Simulation summary

compound	space group	case	functional	remark	result
ordered Mg₀.₅Zn₀.₅Se₀.₅Te₀.₅	R3m, rhombohedral	neutral vacant Zn site, pure-element reservoirs, 28-atom supercell	PBEsol	-	defect formation energy 2.51 eV
CuBSe2	Pna21	(010) surface, 11.0 Å film	HSE06	-	ionization energy 5.77 eV
(110) ordered W₀.₅Mo₀.₅Si surface	P4mm, tetragonal	11.2 Å slab	r2SCAN	-	calculated band gap 0.00 eV
HfTa₃C₂	P6₃/mmc, hexagonal	neutral vacant Hf site, 48-site supercell	optPBE-vdW	-	density of states within about 0.4 eV of the Fermi level 0.558 states/eV per atom
RbCu₂I₃	Pnma, orthorhombic	Tl on the Rb site, 1 of 8 replaced	r2SCAN	-	calculated widest gap near the Fermi level 2.680 eV; calculated gap between filled and empty levels 2.680 eV
(100) BaCuSeF surface	P4/nmm, tetragonal	4.2 Å slab	r2SCAN	-	surface energy 0.55 J/m2
L12 NbRh₃	-	Pd on the Nb site, 12.5% Pd-doped	HSE06	-	density of states within about 0.4 eV of the Fermi level 0.529 states/eV per atom
BaSr₂Ga₂Si₂	Immm, orthorhombic	-	HSE12s	-	calculated band gap 0.00 eV
TaNbNi	Fmmm	(110) surface, 8.4 Å film	HSE12s	-	calculated band gap 0.00 eV
Hg2Mg2BeSe3Te2	Cm	-	PBEsol	-	bulk modulus 47 GPa
Ir₃Ga₂Al	P4/mmm, tetragonal	Sn on the Ga site, 1 of 8 replaced	AM05	doubtful: it includes the strain energy of another functional's geometry	substitution energy 1.26 eV
(100) AgPb₂ClBr₄ surface	C2/m, monoclinic	11.9 Å slab	HSE06	-	ionization energy 7.12 eV